First-principles data

r2SCAN+rVV10 predicts that BaCuMnTe3 in Cmcm has a G-modulus of 14.5 GPa, a modulus of elasticity in tension of 38.9 GPa, a Poisson ratio (ν) of 0.35, a ρ<sub>calc</sub> of 6.37 g/cm^3, an incompressibility K of 41.4 GPa and an A^U of 2.0.
DFT-r2SCAN predicts that TiCoPt in #63 has a G-modulus of 76.3 GPa, a modulus of elasticity in tension of 202 GPa, a Poisson ratio (ν) of 0.32, a ρ<sub>calc</sub> of 12.2 g/cm^3, an incompressibility K of 190 GPa and an A^U of 0.64.